Calculated properties

PtRh3Ni2Al6 (space group I4mm) / DFT (PBEsol) / longitudinal wave speed cL in a polycrystal: 6.064 km s⁻¹ / transverse acoustic velocity vT in polycrystalline form: 3.177 km s⁻¹ / elastic Debye temperature θD: 451.3 K
ThIrBi (space group F4̄3m, #216) / PET-MAD-S 1.6+D3(BJ) (machine-learned potential) / longitudinal wave speed cL in a polycrystal: 3.452 km s⁻¹ / transverse acoustic velocity vT in polycrystalline form: 1.558 km s⁻¹ / elastic Debye temperature θD: 176.2 K
Ga4Ge2SeS (space group I-4) / DFT (PBEsol) / longitudinal wave speed cL in a polycrystal: 4.658 km s⁻¹ / transverse acoustic velocity vT in polycrystalline form: 2.595 km s⁻¹ / elastic Debye temperature θD: 302.4 K
Sc₄CuAg₅ (space group Cmmm, #65) / DFT (PBEsol) / longitudinal wave speed cL in a polycrystal: 4.364 km s⁻¹ / transverse acoustic velocity vT in polycrystalline form: 1.986 km s⁻¹ / elastic Debye temperature θD: 254.0 K
elpasolite Rb₂NaCuF₆ / SevenNet-l3i5 (machine-learned potential) / longitudinal wave speed cL in a polycrystal: 4.229 km s⁻¹ / transverse acoustic velocity vT in polycrystalline form: 2.344 km s⁻¹ / elastic Debye temperature θD: 312.0 K
Co₅Ag₃ (space group Imm2, #44) / DFT (PBEsol) / longitudinal wave speed cL in a polycrystal: 4.978 km s⁻¹ / transverse acoustic velocity vT in polycrystalline form: 2.347 km s⁻¹ / elastic Debye temperature θD: 335.4 K
Mo₃As (space group Pm3̄n, #223) / SevenNet-0 (machine-learned potential) / longitudinal wave speed cL in a polycrystal: 5.497 km s⁻¹ / transverse acoustic velocity vT in polycrystalline form: 2.398 km s⁻¹ / elastic Debye temperature θD: 325.2 K
CaMnF₆ (space group Fm3̄m, #225) / PET-OMat-S (machine-learned potential) / longitudinal wave speed cL in a polycrystal: 6.141 km s⁻¹ / transverse acoustic velocity vT in polycrystalline form: 3.238 km s⁻¹ / elastic Debye temperature θD: 417.0 K
NaRhF6 (space group Fm-3m) / SevenNet-l3i5 (machine-learned potential) / longitudinal wave speed cL in a polycrystal: 3.361 km s⁻¹ / transverse acoustic velocity vT in polycrystalline form: 1.577 km s⁻¹ / elastic Debye temperature θD: 201.3 K
Ni5Si (space group Pmmn) / DFT (PBEsol) / longitudinal wave speed cL in a polycrystal: 6.396 km s⁻¹ / transverse acoustic velocity vT in polycrystalline form: 3.138 km s⁻¹ / elastic Debye temperature θD: 481.4 K
CaMg₂Hg₃O₆ (space group C2/m, #12) / DFT (r2SCAN) / longitudinal wave speed cL in a polycrystal: 4.147 km s⁻¹ / transverse acoustic velocity vT in polycrystalline form: 1.848 km s⁻¹ / elastic Debye temperature θD: 254.5 K
γ-Mg₂GeO₄ / rigid-ion Morse (force field) / longitudinal wave speed cL in a polycrystal: 8.186 km s⁻¹ / transverse acoustic velocity vT in polycrystalline form: 4.484 km s⁻¹ / elastic Debye temperature θD: 682.6 K [measured: longitudinal speed of sound = 8.54 km/s (spinel, polycrystal), transverse speed of sound = 4.9 km/s (spinel, polycrystal)]
Fe₅Rh (space group C2/m, #12) / DFT (PBEsol) / longitudinal wave speed cL in a polycrystal: 5.867 km s⁻¹ / transverse acoustic velocity vT in polycrystalline form: 3.148 km s⁻¹ / elastic Debye temperature θD: 461.1 K
La₄NiPd₃Zn₂ (space group Cm, #8) / DFT (PBEsol) / longitudinal wave speed cL in a polycrystal: 3.720 km s⁻¹ / transverse acoustic velocity vT in polycrystalline form: 1.665 km s⁻¹ / elastic Debye temperature θD: 201.2 K
Ti₂NiPtAl₁₀ (space group I4/mmm, #139) / DFT (PBEsol) / longitudinal wave speed cL in a polycrystal: 6.517 km s⁻¹ / transverse acoustic velocity vT in polycrystalline form: 3.568 km s⁻¹ / elastic Debye temperature θD: 473.0 K
Fe2Pd3Ni (space group C2/m) / DFT (r2SCAN) / longitudinal wave speed cL in a polycrystal: 5.205 km s⁻¹ / transverse acoustic velocity vT in polycrystalline form: 2.600 km s⁻¹ / elastic Debye temperature θD: 364.7 K
Co₂PdSe₄ (space group C2/m, #12) / DFT (PBEsol) / longitudinal wave speed cL in a polycrystal: 4.381 km s⁻¹ / transverse acoustic velocity vT in polycrystalline form: 2.138 km s⁻¹ / elastic Debye temperature θD: 278.3 K
IrRhCoCu (space group P3m1, #156) / DFT (r2SCAN) / longitudinal wave speed cL in a polycrystal: 5.342 km s⁻¹ / transverse acoustic velocity vT in polycrystalline form: 2.797 km s⁻¹ / elastic Debye temperature θD: 397.1 K
RbLi₂AcBiSb (space group C2/m, #12) / DFT (PBEsol) / longitudinal wave speed cL in a polycrystal: 2.915 km s⁻¹ / transverse acoustic velocity vT in polycrystalline form: 1.804 km s⁻¹ / elastic Debye temperature θD: 186.9 K
Mg3HgTe4 (space group P-43m) / hybrid DFT (HSE06) / longitudinal wave speed cL in a polycrystal: 3.440 km s⁻¹ / transverse acoustic velocity vT in polycrystalline form: 1.705 km s⁻¹ / elastic Debye temperature θD: 175.8 K
Ba₂CrNbO₆ (space group Fm3̄m, #225) / MACE-MPA-0 (machine-learned potential) (remark: not the ground state) / longitudinal wave speed cL in a polycrystal: 6.459 km s⁻¹ / transverse acoustic velocity vT in polycrystalline form: 3.650 km s⁻¹ / elastic Debye temperature θD: 505.6 K
TiTaNbRh (space group F4̄3m, #216) / MACE-MPA-0 (machine-learned potential) / longitudinal wave speed cL in a polycrystal: 5.558 km s⁻¹ / transverse acoustic velocity vT in polycrystalline form: 2.469 km s⁻¹ / elastic Debye temperature θD: 325.9 K
normal spinel Mg₂SnO₄ / hybrid DFT (HSE06) / longitudinal wave speed cL in a polycrystal: 7.297 km s⁻¹ / transverse acoustic velocity vT in polycrystalline form: 3.926 km s⁻¹ / elastic Debye temperature θD: 582.9 K [measured: longitudinal speed of sound = 6.83 km/s (spinel, polycrystal), transverse speed of sound = 3.91 km/s (spinel, polycrystal)]
InAl₂GaBP₅ (space group Cm, #8) / PET-OMat-S (machine-learned potential) / longitudinal wave speed cL in a polycrystal: 6.410 km s⁻¹ / transverse acoustic velocity vT in polycrystalline form: 3.586 km s⁻¹ / elastic Debye temperature θD: 437.5 K